Computed values

formula, symmetry, case, method, remark, result
full-Heusler Co₂MnGe, -, "Cd dopant on a Mn site (CdMn), 12.5% Cd doping", GGA-PBEsol, -, electronic density of states near the Fermi level (within about 0.4 eV) 0.460 states/eV per atom; spin polarization around the Fermi energy 52.05 %; total magnetic moment per cell 35.01 μ_B; largest local magnetic moment (spin contribution) 3.005 μ_B
Ta2W3, -, "(001) film, about 8 Å thick ({100} on the underlying cubic axes)", r²SCAN, -, electronic density of states near the Fermi level (within about 0.2 eV) 1.404 states/eV per atom
HNiOCl, P63mc, "(11-20) surface, 6.6 Å film", r2SCAN+rVV10, -, surface energy per unit area 0.67 J m⁻²
Al₄PbBaO₈, No. 6, -, HSE, -, electron effective mass m* 0.55 m₀
Al₅Co₄V(110) surface, No. 123, slab thickness = 4.0 Å, r2SCAN+rVV10, -, electronic density of states near the Fermi level (within about 0.2 eV) 0.828 states/eV per atom
RuRhNi2Al4, P4/mmm, "Co substituting for Ru, 1 in 4", GGA-PBEsol, -, energy of substitution 0.37 eV
WP₂ (tungsten diphosphide), No. 36, "(100)-oriented surface, slab thickness = 4.7 Å", r2SCAN+SOC, doubtful: it includes the strain energy of another functional's geometry, surface energy per unit area 2.48 J m⁻²
HfCu4Zn4, I4/mmm, -, DFT-LDA, -, electronic density of states near the Fermi level (within about 0.2 eV) 0.318 states/eV per atom
LaOH(112̄0) surface, No. 166, slab thickness = 6.0 Å, r²SCAN, -, surface energy per unit area 0.93 J m⁻²
AgAu₂Pd₄, No. 1, -, HSE, -, electronic density of states near the Fermi level (within about 0.4 eV) 0.644 states/eV per atom
InSrP, No. 156, "Zn dopant on an In site (ZnIn), 1 out of 9", PET-OMAD-S (machine-learned potential), -, energy of substitution 0.50 eV
Pt₅Se₇Te₃, No. 1, "P dopant on a Te site (PTe) (site 3 of 3), 1 out of 6", HSE06+D3(BJ), doubtful: it includes the strain energy of another functional's geometry, energy of substitution 0.27 eV
AlAgCo₂, No. 156, -, r2SCAN+rVV10, -, electronic density of states near the Fermi level (within about 0.2 eV) 0.432 states/eV per atom; mean magnitude of the group velocity on the Fermi surface 4.292 10⁵ m/s; spin polarization around the Fermi energy -34.96 %; largest local magnetic moment (spin contribution) 2.083 μ_B
LiCdBO₃ (lithium cadmium borate), No. 2, "(110)-oriented surface, slab thickness = 13.1 Å", HSE, -, theoretical minimum direct energy gap 3.973 eV
WReS2Te2, Cm, -, HSE06+D3(BJ), -, theoretical VBM–CBM gap 0.00 eV
ReEuBa₂O₆(110) surface, No. 225, slab thickness = 8.9 Å, GGA-PBEsol, not the ground state, surface energy per unit area 1.00 J m⁻²
Ga₅P₂As₂Sb(100) surface, No. 5, slab thickness = 13.4 Å, HSE, -, electron affinity (EA) 3.55 eV
Li4YLu3Pt4Ge4, P-43m, -, MGGAC, -, directionally averaged hole effective mass (harmonic mean) 0.199 m₀
Ba2SrCl6, P-62m, "S substituting for Cl (12-fold site), 2.78% S", GGA-PBEsol, -, theoretical largest spacing between adjacent energy levels near the Fermi level 2.939 eV; theoretical energy separation between the highest filled and lowest empty states 0.374 eV
MnMg₃O₄, No. 65, "neutral missing Mg atom (VMg) (site 2 of 2), relative to the pure elements, supercell of 32 atoms", WC, doubtful: it includes the strain energy of another functional's geometry, energy of formation 3.61 eV
Fe5Ni7, Cmmm, -, PET-OMat-S (machine-learned potential), -, average volume per atom 11.1 Å3/atom
IrCo₂Mo₂Si₄, No. 8, -, BEEF-vdW, -, electronic density of states near the Fermi level (within about 0.4 eV) 0.611 states/eV per atom
RbCs₂AsF₆(110) surface, No. 225, slab thickness = 13.3 Å, r2SCAN-L, -, ionisation energy 5.10 eV
Ca2Zn2Bi3, P-1, "neutral Ca-on-Zn antisite (site 2 of 2), 28-atom cell", r²SCAN, -, average outward breathing displacement of the defect's nearest neighbours 0.209 Å; largest atomic shift in the host crystal 0.404 Å